DFT results

Q: What does r²SCAN give for Al6GaP4As3 (R3m) (+0.8% biaxial strain in the (0001) plane)?
A: The electron effective mass is 0.34 m_e.

Q: What does r2SCAN+D3(BJ) give for C12H24N2S2 (P-1) (external pressure of 3 GPa)?
A: The electron effective mass is 3.02 m_e.

Task: estimate the HSE06 result for Cs2AuBi (Cmcm) (+3% biaxial strain in the (100) plane).
Answer: electron effective mass 0.22 m_e

Q: What does PBEsol give for Be3CdHg3S7 (beryllium cadmium mercury sulfide) (R3m) (uniaxial [0001] strain of +1%, laterally clamped) (remark: doubtful: the gap is so narrow that the bands may be inverted)?
A: The electron effective mass is 0.07 m_e.

Q: What does r2SCAN+D3(BJ) give for C6H4BrNO2 (P1) (external pressure of 2 GPa)?
A: The electron effective mass is 3.20 m_e.

Task: estimate the TASK result for KLi2AcBi2 intermetallic (P-3m1).
Answer: electron effective mass 0.61 m_e

Task: estimate the PBEsol result for Mg2Cd4Se4TeS (Cm).
Answer: electron effective mass 0.11 m_e

Task: estimate the HSE06 result for cubic ScPb2TaO6 (Fm-3m).
Answer: electron effective mass 0.28 m_e

Q: What does optPBE-vdW give for Al2SiO5 (Pnnm) (sheared by +1.8% between the [100] and [001] axes) (remark: doubtful: the differences between the cells may be largely numerical noise or rounding)?
A: The electron effective mass is 0.47 m_e.

Task: estimate the MVS result for RaCaScPO6 (F-43m) (on the lattice of RaCaScSbO6).
Answer: electron effective mass 1.90 m_e

Task: estimate the rVV10+U result for Pb2SnSiP4 (I-4) (remark: doubtful: the gap is so narrow that the bands may be inverted).
Answer: electron effective mass 0.35 m_e

Task: estimate the HSE06+D3 result for C2H8FN4O4P (Cc) (remark: doubtful).
Answer: electron effective mass 3.21 m_e

Q: What does BLYP+D3(BJ) give for Al3Ga3S6TeSe2 (Cm) (remark: doubtful)?
A: The electron effective mass is 0.38 m_e.

Q: What does HSE06+D3(BJ) give for ordered Hf0.5Ti0.5S2 (P-3m1)?
A: The electron effective mass is 0.97 m_e.

Task: estimate the mBEEF result for C4H6N6S3 (C2/c) (remark: doubtful).
Answer: electron effective mass 5.75 m_e

Q: What does rev-vdW-DF2 give for stannous sulfide (P2_1/m) ((001) in-plane biaxial strain of +1%)?
A: The electron effective mass is 0.21 m_e.
As measured, unstrained SnS (orthorhombic, Pnma) has an electron mass of 0.45 m_e (density-of-states).

Task: estimate the PBEsol result for CaIn2Te4 (calcium indium telluride) (I422).
Answer: electron effective mass 0.19 m_e

Task: estimate the mBEEF result for dipotassium hexafluorozirconate (P-62m) (remark: doubtful).
Answer: electron effective mass 2.79 m_e

Task: estimate the PBEsol+D3(BJ) result for Pb2Cd4Se3Te3 (Cm) (external pressure of 1.5 GPa).
Answer: electron effective mass 0.33 m_e

Q: What does rVV10 give for C6H10INO2 (P-1) (external pressure of 8 GPa) (remark: doubtful)?
A: The electron effective mass is 3.07 m_e.

Q: What does rev-vdW-DF2 give for Li2PdSe2 (lithium palladium selenide) (Cmc2_1)?
A: The electron effective mass is 0.49 m_e.

Task: estimate the r²SCAN result for Ba4Bi2S (barium bismuth sulfide) (I4/mmm).
Answer: electron effective mass 0.30 m_e

Q: What does r²SCAN give for Na2SiSe3 (Cmc2_1) (remark: doubtful)?
A: The electron effective mass is 0.76 m_e.

Q: What does LAK give for ZrSn2S4Se2 (Cm)?
A: The electron effective mass is 0.79 m_e.